ScHf2N3 (space group P-3m1) by r²SCAN -> resistivity times mean free path along worst axis 11.8 ×10⁻¹⁶ Ω m²
MgHf2Cu2 (space group P4/mbm) by r²SCAN -> resistivity times mean free path along worst axis 25.3 ×10⁻¹⁶ Ω m²
orthorhombic Hf3RuGa3 (space group #63) by r²SCAN -> resistivity times mean free path along worst axis 27.1 ×10⁻¹⁶ Ω m²
orthorhombic YPdGa4 (space group #63) by r²SCAN -> resistivity times mean free path along worst axis 26.5 ×10⁻¹⁶ Ω m²